formula	symmetry	case	theory	remark	result
In1 Lu3 Pt3 Sn2	No. 38	-	PET-OMAD-S (machine-learned potential)	-	isotropic shear modulus μ (Hill approximation) 43.99 GPa; E_Hill 116.9 GPa; highest Γ-point phonon frequency of the simulation cell 171.7 cm^-1; mixing energy relative to LuPtSn and LuPtIn in the P-62m structure -5.577 meV/atom; VRH Poisson's ratio 0.329; polycrystalline P-wave velocity 3.607 km/s
InGa2PAs2	P3m1	(11-20) surface, 6.1 Å film	DFT-r2SCAN	-	ionization potential 5.4 eV
Al2 Cd1 O2 S2	No. 74	-	DFT-PBEsol	-	volume per atom 14 A^3/atom
InGa4Al3Sb6As2	Pm	neutral Al vacancy (next to 2 As and 2 Sb), 32-atom cell, from the pure elements	DFT-PBEsol	doubtful	ΔEf 2.3 eV